Calculated properties

## InGaP2 (P3m1)
PBEsol results
minimum optical phonon frequency ω_min at the Γ point (imaginary modes negative): 59.79 cm^-1